crystal	space group	system	theory	remark	result	observed
B20 nickel monosilicide	P213	(0 0 1) surface, film 4.5 angstroms in thickness	r²SCAN	-	average DOS within approximately ±0.2 eV of the Fermi level 0.373 states/eV per atom	-
CoNiSi4	P4/nmm	(100) surface, 7.5 Å film	LDA	-	average DOS within approximately ±0.2 eV of the Fermi level 0.405 states/eV per atom	-
Nb2WMo	Cmmm	(010) surface, 6.8 Å film	WC	-	average DOS within approximately ±0.2 eV of the Fermi level 1.073 states/eV per atom	-
ordered Sn0.5Ge0.5	Pmma	-	RPBE	doubtful	average DOS within approximately ±0.2 eV of the Fermi level 0.099 states/eV per atom	-
BiSb3Te6	Cm	-	PBE+D3(BJ)	doubtful	average DOS within approximately ±0.2 eV of the Fermi level 0.064 states/eV per atom	-
YPtCd	I4mm	(1 1 0) surface, film 10.3 angstroms in thickness	GGA-PBEsol	-	average DOS within approximately ±0.2 eV of the Fermi level 0.482 states/eV per atom	-
ZrSnSe4	P2/m	2D form, 3 ML	LDA	-	average DOS within approximately ±0.2 eV of the Fermi level 0.265 states/eV per atom	-
TiClF	P63/mmc	-	r²SCAN	-	average DOS within approximately ±0.2 eV of the Fermi level 0.578 states/eV per atom; spin polarization near the Fermi level 30.54 %; maximum site-projected spin moment 1.056 μ_B	-
Sc2Ni2In	P4/mbm	(1 0 0) surface, film 10.6 angstroms in thickness	r²SCAN	doubtful	average DOS within approximately ±0.2 eV of the Fermi level 0.588 states/eV per atom	-
CsCl-type ScAg	-	(1 1 0) surface, film 12.2 angstroms in thickness	r2SCAN+rVV10	-	average DOS within approximately ±0.2 eV of the Fermi level 0.900 states/eV per atom	-
hexagonal close-packed nickel	-	(0001) surface, film 8.0 angstroms in thickness	GGA-PBE	-	average DOS within approximately ±0.2 eV of the Fermi level 1.897 states/eV per atom; spin polarization near the Fermi level -82.18 %; maximum site-projected spin moment 0.714 μ_B	-
CuAs2	Pnnm	-	GGA-PBE	-	average DOS within approximately ±0.2 eV of the Fermi level 0.432 states/eV per atom	-
TaSnTe4	P2/m	sheet, 2 layers	revPBE	doubtful: the k-mesh, or the interpolation on it, may be too coarse	average DOS within approximately ±0.2 eV of the Fermi level 0.298 states/eV per atom	-
PdAu	-	(11-20) film, about 7 Å thick ({110} on the underlying cubic axes)	r²SCAN	doubtful	average DOS within approximately ±0.2 eV of the Fermi level 0.638 states/eV per atom	-
NbWS2Se2	Cm	2D form, 2 ML	LDA	-	average DOS within approximately ±0.2 eV of the Fermi level 0.553 states/eV per atom	-
Pb3GeSn2	Imm2	(0 1 0) surface, film 13.9 angstroms in thickness	PBEsol+D3(BJ)	doubtful	average DOS within approximately ±0.2 eV of the Fermi level 0.257 states/eV per atom	-
L10 NiFe	-	-	GGA-PBE	-	average DOS within approximately ±0.2 eV of the Fermi level 0.588 states/eV per atom; average vF 4.877 10⁵ m/s; spin polarization near the Fermi level -39.30 %; maximum site-projected spin moment 2.717 μ_B	Fe0.5Ni0.5 (alloy, Fm-3m): ordered moment 2.54 μB (single crystal, for Fe, 300 K, disordered, neutron scattering)
ordered Sn0.5Si0.5	-	slab cut parallel to the (100) plane, approximately 11 Å thick, with In on the outermost Si sites	LDA	doubtful	average DOS within approximately ±0.2 eV of the Fermi level 0.493 states/eV per atom	-
Ag2In	R3m	(11-20) surface, film 4.5 angstroms in thickness	LDA	doubtful	average DOS within approximately ±0.2 eV of the Fermi level 0.536 states/eV per atom	-
VWCN	R3m	(11-20) surface, film 4.5 angstroms in thickness	r2SCAN+rVV10	-	average DOS within approximately ±0.2 eV of the Fermi level 0.510 states/eV per atom	-
orthorhombic copper diselenide	-	(1 0 0) surface, film 7.5 angstroms in thickness	r2SCAN+rVV10	-	average DOS within approximately ±0.2 eV of the Fermi level 0.590 states/eV per atom	-
Ta6CN5	Amm2	(0 1 0) surface, film 13.7 angstroms in thickness	r²SCAN	-	average DOS within approximately ±0.2 eV of the Fermi level 0.249 states/eV per atom	-
SnPbS2	-	slab cut parallel to the (110) plane, ≈12-Å-thick layer, film plane {100} in the underlying cubic frame, outermost Pb exchanged for Hg	GGA-PBE	-	average DOS within approximately ±0.2 eV of the Fermi level 0.273 states/eV per atom	-
LaFe2P2	-	slab cut parallel to the (101) plane, with a thickness of about 7 Å, orientation given in the ordered crystal's own axes	PW91	doubtful	average DOS within approximately ±0.2 eV of the Fermi level 1.070 states/eV per atom	-